Calculations on the point defect Ir_Cd in hexagonal CdS with DD-RSH-CAM yield a ZPL (e⁻ capture at q = +1) of 1.69 eV, a lattice relaxation energy for electron capture by the +1 charge state of 0.50 eV, a ⟨ħω⟩ (e⁻ capture, initial q = +1) of 34 meV, a lower-bound Huang-Rhys factor for capture of an electron by the defect with charge +1 of 14.8, a classical barrier height Eb for radiationless electron capture at defect charge +1 of 0.72 eV and a luminescence peak if a centre of charge +1 captures an electron radiatively of 1.20 eV.
With DFT (r2SCAN), we obtain for Heᵢ migration in MoN (space group No. 62) (He at the maximum of the energy profile for [010] diffusion, with 2 Mo and 2 N as neighbors) a shortest helium-molybdenum distance of 1.83 Å, a shortest helium-nitrogen distance of 1.86 Å, a distance between the He atom and the closest N site of the perfect lattice of 1.55 Å and a He hop length of 2.19 Å.
With optB86b-vdW on r2SCAN geometries, we obtain for solute Li atoms in Al₃Ni₂ (space group No. 164) (chemical potentials bounded by the elemental phases or spontaneous vacancy formation, competing compounds not considered) (remark: the same calculation in r2SCAN missed its lab check; this route is in doubt) an activation energy for Ni-vacancy-mediated diffusion at equilibrium under Ni-rich conditions, referenced to the most stable site of 5.59 eV, a Ni-rich equilibrium activation enthalpy of diffusion via V_Al, with its most stable site as the zero of energy of 2.57 eV, an Al-rich equilibrium activation enthalpy of diffusion via V_Ni, with its most stable site as the zero of energy of 2.75 eV and an activation energy for Al-vacancy-mediated diffusion at equilibrium under Al-rich conditions, referenced to the most stable site of 4.87 eV.
With rev-vdW-DF2, we obtain for the band of the Si-O stretch of O bonded to two Al and Si (one mode per cell) at the reacting site after the step O-H* + SiPh(OMe)3 → O-SiPh(OMe)2* + MeOH on hydroxylated α-Al₂O₃(0001) surface with 15.3 bridging OH groups per nm² (slab model with a cell area of 1.4 nm²) (remark: such values missed their lab check in r2SCAN+rVV10; the product may have lower forms) a wave number (harmonic) of 940 cm-1.